Computed values

Calculations on a free-standing 2D crystal of Bi2Te2Se (in-plane strain: -0.8%, biaxial) with LDA yield an electron effective mass of 0.09 m₀. Calculations on InCu7O4 (C2/m) (+3.6% biaxial strain in the (001) plane) with optB88-vdW yield an electron effective mass of 0.23 m₀.